Simulation summary

* Ni3Pt4Os (I4/mmm): AM05 density of states within about 0.2 eV of the Fermi level 1.618 states/eV per atom, spin polarisation near the Fermi level -30.10 %, largest spin moment on one atom 0.524 μB